DFT results

## NiBi2 (space group C2/m, #12), (001)-plane biaxial strain: -1.6%
DFT-PBE results
longest Ni–X distance (X = first-shell neighbor): 2.960 angstrom
out-of-plane strain normal to (001): 1.390 %

## V2MoRu (space group Fm-3m, #225)
DFT-r2SCAN results
density of electronic states g(E) within roughly 0.2 eV on either side of the Fermi level: 0.427 states/eV per atom

## In6SbAs2P3 (space group P31m), +2% biaxial strain in the (0001) plane, other dimensions held
PBEsol0 results
calculated minimum direct band gap: 0.543 eV

## MgZn3O4 (space group Pmm2, #25), uniaxial strain ε = +0.8% along [100]
PBE+U results
me*: 0.25 m_0

## Ba2ZnBiSb (space group Ima2, #46)
PBE0@PBE results
calculated minimum direct band gap: 1.494 eV

## TaWCo6 (space group P4/mmm, #123)
DFT-PBEsol results
formation energy: -0.16 eV/atom

## PNbS4 (space group I-4)
SevenNet-l3i5 (machine-learned potential) results
V/N: 27.9 Å^3/atom

## TaGe (space group Fm-3m, #225), with the lattice vectors of HfGe
DFT-PBEsol results
mean distance to the closest neighbouring atom: 2.690 angstrom
Ta-site bond length averaged over the 6 nearest neighbours: 2.690 angstrom